Calculated properties

At the r²SCAN + one-dimensional multiphonon theory with HSE06 coupling level, the complex formed by a Mg-on-Si substitution and interstitial F (Mg_Si–F_i) in 4H-carborundum (at the k site of Si, total magnetic moment 1 μ_B for q = 0 and 0 μ_B for q = -1) (remark: one vibration describes it poorly; other routes probably dominate; such values missed their lab check badly, and real capture can be far faster) shows a direct nonradiative multiphonon electron capture cross section at room temperature, initial charge state 0 of 1.2e-24 cm².